Formula & Symmetry & Functional & Remark & Result \\
\hline
orthorhombic CrFeAs$_{2}$ & #26 & SevenNet-l3i5 (machine-learned potential) & doubtful: it relaxed to a cell whose proportions differ from the given one's by over 8% & Voigt–Reuss–Hill shear modulus 46.69 GPa; aggregate Young's modulus Y (VRH) 126.3 GPa; Poisson's ratio (Voigt–Reuss–Hill average) 0.352; longitudinal wave velocity of the polycrystalline aggregate 5.208 km/s; isotropic aggregate V$_{S}$ 2.486 km/s; Debye temperature from elastic constants 344.1 K \\
monoclinic Ge$_{9}$Sn$_{2}$C & #8 & GFN1-xTB (tight binding) & - & Voigt–Reuss–Hill shear modulus 32.15 GPa; aggregate Young's modulus Y (VRH) 83.83 GPa; highest zone-center phonon frequency of the computed cell 506.4 1/cm \\
rhombohedral Fe$_{2}$Co$_{3}$NiO$_{8}$ & #166 & PET-OMat-S (machine-learned potential) & - & Voigt–Reuss–Hill shear modulus 82.03 GPa; aggregate Young's modulus Y (VRH) 212.0 GPa; highest zone-center phonon frequency of the computed cell 635.2 1/cm; ΔE$_{mix}$ vs. Fd$\bar{3}$m FeNi$_{2}$O$_{4}$ and Fd$\bar{3}$m FeCo$_{2}$O$_{4}$ -28.27 meV/atom; Poisson's ratio (Voigt–Reuss–Hill average) 0.292; longitudinal wave velocity of the polycrystalline aggregate 7.036 km/s \\
LaY3Zr4O14 & R-3m & SevenNet-0+D3(BJ) (machine-learned potential) & - & Voigt–Reuss–Hill shear modulus 79.06 GPa; aggregate Young's modulus Y (VRH) 204.4 GPa; highest zone-center phonon frequency of the computed cell 753.5 1/cm; ΔE$_{mix}$ vs. Fd$\bar{3}$m La$_{2}$Zr$_{2}$O$_{7}$ and Fd$\bar{3}$m Y$_{2}$Zr$_{2}$O$_{7}$ 3.595 meV/atom; Poisson's ratio (Voigt–Reuss–Hill average) 0.292; longitudinal wave velocity of the polycrystalline aggregate 6.987 km/s \\
rhombohedral chromium(III) telluride & #148 & PET-OMat-S (machine-learned potential) & - & Voigt–Reuss–Hill shear modulus 26.36 GPa; aggregate Young's modulus Y (VRH) 62.64 GPa; stiffness matrix element C11 70.53 GPa; stiffness matrix element C12 17.06 GPa; stiffness matrix element C13 19.52 GPa; stiffness matrix element C33 50.82 GPa \\
tetragonal Cs$_{2}$RbTaO$_{8}$ & #121 & MACE-MPA-0 (machine-learned potential) & - & Voigt–Reuss–Hill shear modulus 14.30 GPa; aggregate Young's modulus Y (VRH) 37.57 GPa; stiffness matrix element C11 60.53 GPa; stiffness matrix element C12 17.41 GPa; stiffness matrix element C13 22.90 GPa; stiffness matrix element C33 54.42 GPa \\
CdHgCl4 & C2/m & PET-OMat-S+D3(BJ) (machine-learned potential) & - & Voigt–Reuss–Hill shear modulus 7.73 GPa; aggregate Young's modulus Y (VRH) 20.61 GPa; Poisson's ratio (Voigt–Reuss–Hill average) 0.333 \\
cubic Cr$_{4}$MnVO$_{8}$ & #216 & PET-OMat-S (machine-learned potential) & not the ground state & Voigt–Reuss–Hill shear modulus 62.76 GPa; aggregate Young's modulus Y (VRH) 165.7 GPa; highest zone-center phonon frequency of the computed cell 640.0 1/cm; ΔE$_{mix}$ vs. Fd$\bar{3}$m Cr$_{2}$VO$_{4}$ and Fd$\bar{3}$m Cr$_{2}$MnO$_{4}$ -6.156 meV/atom; Poisson's ratio (Voigt–Reuss–Hill average) 0.320; longitudinal wave velocity of the polycrystalline aggregate 7.158 km/s \\